## AuCd4 (space group I4/mmm)
HISS results
remark: doubtful: this method may have relaxed the cell to another structure than the given one
near-Fermi-level density of states (DOS, window half-width ≈ 0.2 eV): 0.248 states/eV per atom

## Y3Ru2Pt (space group P4/mmm)
rMGGAC results
near-Fermi-level density of states (DOS, window half-width ≈ 0.2 eV): 0.393 states/eV per atom

## Mn2Co3Tl (space group Cmmm, No. 65)
AM05 results
near-Fermi-level density of states (DOS, window half-width ≈ 0.2 eV): 1.085 states/eV per atom
spin polarisation of the electronic states near the Fermi level: -0.22 %
largest local magnetic moment (spin contribution): 3.153 μB

## Ba2Ga3Si (space group P-6m2, No. 187)
r²SCAN+SOC results
near-Fermi-level density of states (DOS, window half-width ≈ 0.2 eV): 0.531 states/eV per atom

## Pd3FeCu2 (space group P4/mmm, No. 123)
BLYP results
near-Fermi-level density of states (DOS, window half-width ≈ 0.2 eV): 0.531 states/eV per atom
spin polarisation of the electronic states near the Fermi level: -58.22 %
largest local magnetic moment (spin contribution): 3.234 μB

## HfTi3Mo2Pt2 (space group I4mm, No. 107), (110)-plane biaxial strain: +1.2%
r²SCAN+SOC results
near-Fermi-level density of states (DOS, window half-width ≈ 0.2 eV): 0.627 states/eV per atom

## Ca2CdSi (space group Fm-3m, No. 225)
vdW-DF-cx results
near-Fermi-level density of states (DOS, window half-width ≈ 0.2 eV): 0.311 states/eV per atom
mean Fermi speed: 4.516 10⁵ m/s

## La2Fe2Al2C (space group C2/m, No. 12)
optB88-vdW results
near-Fermi-level density of states (DOS, window half-width ≈ 0.2 eV): 0.688 states/eV per atom